DFT results

## ordered Mg0.25Zn0.75O (R-3m, #166)
LDA results
volume: 9.2 Å^3/atom

## Hf2SnSiO8 (I-4m2, #119)
revTPSS results
remark: doubtful
direction-averaged hole mass m_h (harmonic mean): 3.754 mₑ

## Mg2Rh (P-3m1, #164)
PBEsol results
elastic stiffness c33: 164.7 GPa
elastic stiffness c44: 26.62 GPa
directionally averaged bare plasma frequency: 5.121 eV
bare in-plane plasma frequency ω_p,ab: 5.192 eV
c-axis Drude plasma frequency: 4.977 eV
direction-averaged resistivity scaling figure of merit (ρ_0λ): 11.91 10⁻¹⁶ Ω m²

## ZnGa2O4 (Imma)
HSE06 results
calculated minimum direct band gap: 3.368 eV

## AgAlSeS (I2_12_12_1, #24)
DD-r2SCANH results
calculated band gap E_g: 3.05 eV

## NaCa2AgBr6 (R3, #146)
PBEsol results
static ε_r: 7.6

## ScIrRhAl (I-4m2)
PBEsol+DMFT results
calculated band gap E_g: 0.00 eV

## Ti2Mo2S5Te3 (P3m1)
HSE12s results
calculated band gap E_g: 0.00 eV

## CaLa2SnO6 (R3, #146)
PBEsol results
Debye temperature from elastic constants: 399.9 K

## Y3PdAg2 (P4/mmm, #123)
PET-OMat-S (machine-learned potential) results
bulk modulus B_0: 69 GPa

## BiSb3Se4Te2 (Pm, #6)
HSE06+D3(BJ) results
electron band mass: 0.11 mₑ

## CsK2Ag2H5 (C2/m, #12)
HSE06 results
remark: doubtful
calculated band gap E_g: 1.36 eV